Simulation summary

bare TiN(100) surface, reaction Ru(tmm)(CO)3 → Ru(tmm)(CO)2* + CO* (Ru(tmm)(CO)3 = tricarbonyl(trimethylenemethane)ruthenium) at a full inhibitor layer of butylamine (bound by BuNH2 → C4H10N* + ½ H2; 5.6 per nm²), 1.78 nm² cell, gas at 10 Pa by transition-state theory on optB88-vdW//r2SCAN+rVV10 (remark: not checked against measurements; from a constrained structure, not a true saddle; its electronic state is in doubt; the final products' energy is unknown; with estimated vibrations) -> log₁₀ of the net reaction rate per surface site (s⁻¹) at 150 °C, side reactions ignored -46.3, log₁₀ of the net reaction rate per surface site (s⁻¹) at 250 °C, side reactions ignored -37.9, log₁₀ of the net reaction rate per surface site (s⁻¹) at 350 °C, side reactions ignored -32.2